Computed values

* alpha-quartz SiO2 in P3221, interstitial Ag, charge +2, spin 1/2, about C2 symmetry, nucleus: O with 2 Si at 1.69 Å and 1 Ag at 2.06 Å, 2.06 Å from the atom with the most spin, mean of 2 alike: HSE06 isotropic ¹⁷O hyperfine coupling a -41.7 MHz, axial ¹⁷O hyperfine coupling b (A∥ = a + 2b) -23.1 MHz, quadrupole coupling eQVzz/h of ¹⁷O 6.22 MHz, field-gradient asymmetry η 0.23, net spin on the atom (in its Voronoi cell) 0.129 electrons, net s spin on the atom (in its PAW sphere) 0.006 electrons
* m-HfO$_2$, chromium-on-hafnium substitution (Cr$_{\mathrm{Hf}}$), charge -2, spin 2, about C1 symmetry, nucleus: O with 3 Hf at 2.06 to 2.15 Å, 2.71 Å from the atom with the most spin: DD-PBE0 on HSE06 geometries isotropic ¹⁷O hyperfine coupling a -5.02 MHz, axial ¹⁷O hyperfine coupling b (A∥ = a + 2b) -0.79 MHz, net spin on the atom (in its Voronoi cell) 0.024 electrons